DFT results

According to Boltzmann equation in r²SCAN, RbAuAl2Te4 (P1) has a relative coherence contribution to the lattice thermal conductivity at room temperature (r2SCAN) of 35 %, a ratio of maximum to minimum directional lattice thermal conductivity at room temperature from the Boltzmann transport equation with the r2SCAN functional of 1.92, a κ_lat along the lowest-conductivity axis (T = 300 K, BTE, r²SCAN) of 0.17 W/m·K, a r2SCAN average phonon linewidth-to-frequency ratio at room temperature of 4.9 % and an average lattice thermal conductivity at room temperature from the Boltzmann transport equation with r2SCAN of 0.24 W/m·K.
At the Boltzmann equation in r²SCAN level, Cu₉Cd₃SnSb₃S₁₃ (R3c, no. 161) shows a relative coherence contribution to the lattice thermal conductivity at room temperature (r2SCAN) of 32 %, a ratio of maximum to minimum directional lattice thermal conductivity at room temperature from the Boltzmann transport equation with the r2SCAN functional of 1.16, a κ_lat along the lowest-conductivity axis (T = 300 K, BTE, r²SCAN) of 0.72 W/m·K, a r2SCAN average phonon linewidth-to-frequency ratio at room temperature of 4.9 % and an average lattice thermal conductivity at room temperature from the Boltzmann transport equation with r2SCAN of 0.76 W/m·K.
At the Boltzmann equation in r²SCAN level, LaBi₃Ge₃Se₃S₉ (Cc, no. 9) shows a relative coherence contribution to the lattice thermal conductivity at room temperature (r2SCAN) of 47 %, a ratio of maximum to minimum directional lattice thermal conductivity at room temperature from the Boltzmann transport equation with the r2SCAN functional of 1.29, a κ_lat along the lowest-conductivity axis (T = 300 K, BTE, r²SCAN) of 0.32 W/m·K, a r2SCAN average phonon linewidth-to-frequency ratio at room temperature of 4.4 % and an average lattice thermal conductivity at room temperature from the Boltzmann transport equation with r2SCAN of 0.37 W/m·K.
According to Boltzmann equation in r²SCAN, K₄PbGe₃ (P-4b2, no. 117) has a relative coherence contribution to the lattice thermal conductivity at room temperature (r2SCAN) of 62 %, a ratio of maximum to minimum directional lattice thermal conductivity at room temperature from the Boltzmann transport equation with the r2SCAN functional of 1.22, a κ_lat along the lowest-conductivity axis (T = 300 K, BTE, r²SCAN) of 0.22 W/m·K, a r2SCAN average phonon linewidth-to-frequency ratio at room temperature of 6.7 % and an average lattice thermal conductivity at room temperature from the Boltzmann transport equation with r2SCAN of 0.25 W/m·K.
According to Boltzmann equation in r²SCAN, raspite (lead tungstate) has a relative coherence contribution to the lattice thermal conductivity at room temperature (r2SCAN) of 20 %, a ratio of maximum to minimum directional lattice thermal conductivity at room temperature from the Boltzmann transport equation with the r2SCAN functional of 1.94, a κ_lat along the lowest-conductivity axis (T = 300 K, BTE, r²SCAN) of 0.94 W/m·K, a r2SCAN average phonon linewidth-to-frequency ratio at room temperature of 3.3 % and an average lattice thermal conductivity at room temperature from the Boltzmann transport equation with r2SCAN of 1.32 W/m·K.
At the Boltzmann equation in r²SCAN level, Ba2RuO5 (I4mm) shows a relative coherence contribution to the lattice thermal conductivity at room temperature (r2SCAN) of 8.00 %, a ratio of maximum to minimum directional lattice thermal conductivity at room temperature from the Boltzmann transport equation with the r2SCAN functional of 1.22, a κ_lat along the lowest-conductivity axis (T = 300 K, BTE, r²SCAN) of 1.79 W/m·K, a r2SCAN average phonon linewidth-to-frequency ratio at room temperature of 3.5 % and an average lattice thermal conductivity at room temperature from the Boltzmann transport equation with r2SCAN of 1.91 W/m·K.
According to Boltzmann equation in r²SCAN, Tb₄Ga₂O₉ (P2₁/c, no. 14) has a relative coherence contribution to the lattice thermal conductivity at room temperature (r2SCAN) of 22 %, a ratio of maximum to minimum directional lattice thermal conductivity at room temperature from the Boltzmann transport equation with the r2SCAN functional of 1.32, a κ_lat along the lowest-conductivity axis (T = 300 K, BTE, r²SCAN) of 2.05 W/m·K, a r2SCAN average phonon linewidth-to-frequency ratio at room temperature of 3.4 % and an average lattice thermal conductivity at room temperature from the Boltzmann transport equation with r2SCAN of 2.39 W/m·K.
At the Boltzmann equation in r²SCAN level, CsAgIn2Te4 (P3121) shows a relative coherence contribution to the lattice thermal conductivity at room temperature (r2SCAN) of 21 %, a ratio of maximum to minimum directional lattice thermal conductivity at room temperature from the Boltzmann transport equation with the r2SCAN functional of 1.02, a κ_lat along the lowest-conductivity axis (T = 300 K, BTE, r²SCAN) of 0.56 W/m·K, a r2SCAN average phonon linewidth-to-frequency ratio at room temperature of 4.6 % and an average lattice thermal conductivity at room temperature from the Boltzmann transport equation with r2SCAN of 0.57 W/m·K.
According to Boltzmann equation in r²SCAN, Rb4Pt3S5 (R3c) has a relative coherence contribution to the lattice thermal conductivity at room temperature (r2SCAN) of 30 %, a ratio of maximum to minimum directional lattice thermal conductivity at room temperature from the Boltzmann transport equation with the r2SCAN functional of 2.14, a κ_lat along the lowest-conductivity axis (T = 300 K, BTE, r²SCAN) of 0.27 W/m·K, a r2SCAN average phonon linewidth-to-frequency ratio at room temperature of 2.7 % and an average lattice thermal conductivity at room temperature from the Boltzmann transport equation with r2SCAN of 0.48 W/m·K.
At the Boltzmann equation in r²SCAN level, Cu₆MnTaS₈ (P-4m2, no. 115) shows a relative coherence contribution to the lattice thermal conductivity at room temperature (r2SCAN) of 2.00 % and a r2SCAN average phonon linewidth-to-frequency ratio at room temperature of 2.2 %.
At the Boltzmann equation in r²SCAN level, ordered Sn₀.₂₅Ge₀.₇₅O₂ (Immm, no. 71) shows a relative coherence contribution to the lattice thermal conductivity at room temperature (r2SCAN) of 2.00 %, a ratio of maximum to minimum directional lattice thermal conductivity at room temperature from the Boltzmann transport equation with the r2SCAN functional of 1.88, a κ_lat along the lowest-conductivity axis (T = 300 K, BTE, r²SCAN) of 15.65 W/m·K, a r2SCAN average phonon linewidth-to-frequency ratio at room temperature of 1.1 % and an average lattice thermal conductivity at room temperature from the Boltzmann transport equation with r2SCAN of 22.66 W/m·K.
At the Boltzmann equation in r²SCAN level, Cs₂K₄Pd₃C₆ (C2/m, no. 12) shows a relative coherence contribution to the lattice thermal conductivity at room temperature (r2SCAN) of 8.00 %, a ratio of maximum to minimum directional lattice thermal conductivity at room temperature from the Boltzmann transport equation with the r2SCAN functional of 11.44, a κ_lat along the lowest-conductivity axis (T = 300 K, BTE, r²SCAN) of 0.84 W/m·K, a r2SCAN average phonon linewidth-to-frequency ratio at room temperature of 4.1 % and an average lattice thermal conductivity at room temperature from the Boltzmann transport equation with r2SCAN of 3.82 W/m·K.